DFT results

| crystal | case | method | r(Hg-OH) [Å] | minimum Hg–O(H2O) bond distance [Å] | longest Hg–O(aqua) distance [Å] |
|---|---|---|---|---|---|
| [Hg(OH)(H2O)2]⁺ in aqueous solution | distorted T-shaped, singlet | B3LYP-D4/C-PCM with no outer waters | 2.001 | 2.123 | 2.599 |